DFT results

Calculations on the Mg (0001)/YOF (0001) interface with r2SCAN+rVV10 (remark: this method failed a lab check: a work of adhesion's change between two substrates) yield a work of separation (WoS) of 0.30 J/m^2, a work of adhesion W<sub>ad</sub> (at most 2γ_metal) of 0.30 J/m^2 and a contact angle θ of 123 degrees. With r2SCAN+rVV10, we obtain for α-MoGe<sub>2</sub> (100)/hexagonal BN (0001) (remark: this method failed a lab check: work of separation) a work of interfacial separation of 0.36 J/m^2. With r2SCAN+rVV10, we obtain for rhombohedral Pt<sub>2</sub>Te<sub>3</sub> (0001)/trigonal Se (10-10) (remark: this method failed a lab check: work of separation) a work of interfacial separation of 0.27 J/m^2. With r2SCAN+rVV10, we obtain for rhombohedral PtTe (0001)/tetragonal SrO<sub>2</sub> (001) (remark: this method failed a lab check: work of separation) a work of interfacial separation of 0.52 J/m^2. Calculations on I-42d CaGeN2(101) on Pnma BaCO3(100) with r2SCAN+rVV10 yield a work of interfacial separation of 1.26 J/m^2, a minimum atom–atom distance between film and substrate of 2.32 Å and an interfacial dipole of -0.90 eV. Calculations on tetragonal Cu<sub>2</sub>CdSnS<sub>4</sub> (001)/anti-PbCl2-type Cs<sub>2</sub>S (001) with r2SCAN+rVV10 yield a work of interfacial separation of 0.63 J/m^2, a minimum atom–atom distance between film and substrate of 2.19 Å and an interfacial dipole of 2.33 eV. Calculations on tetragonal Mo<sub>5</sub>Si<sub>3</sub> (100)/orthorhombic Sr<sub>2</sub>Si (100) with r2SCAN+rVV10 (remark: this method failed a lab check: work of separation) yield a work of interfacial separation of 2.08 J/m^2. With r2SCAN+rVV10, we obtain for P63/mmc Zn(0001) on Cmc21 Y3GaO6(110) (remark: this method failed a lab check: work of separation) a work of interfacial separation of 0.76 J/m^2. With r2SCAN+rVV10, we obtain for the Fe (110)/Pd<sub>2</sub>Si (0001) interface a work of separation (WoS) of 3.50 J/m^2, a work of adhesion W<sub>ad</sub> (at most 2γ_metal) of 3.50 J/m^2, a contact angle θ of 77 degrees and a film–substrate separation of 1.96 Å. With r2SCAN+rVV10, we obtain for fcc Pd (100)/cubic LaPd<sub>3</sub> (100) a work of interfacial separation of 3.41 J/m^2, a minimum atom–atom distance between film and substrate of 2.58 Å and a contact potential difference Φ(Pd) − Φ(LaPd<sub>3</sub>) of 2.10 eV. With r2SCAN+rVV10, we obtain for scheelite CaWO<sub>4</sub> (001)/tetragonal Si<sub>3</sub>Ge (112) [diamond structure (110)] a work of interfacial separation of 0.58 J/m^2, a minimum atom–atom distance between film and substrate of 1.75 Å and an interfacial dipole of -1.31 eV. Calculations on the Cu<sub>3</sub>Au (111)/Mg-terminated KMgF<sub>3</sub> (001) interface with r2SCAN+rVV10 (remark: this method failed a lab check: a work of adhesion's change between two substrates) yield a work of separation (WoS) of 0.50 J/m^2, a work of adhesion W<sub>ad</sub> (at most 2γ_metal) of 0.50 J/m^2 and a contact angle θ of 134 degrees.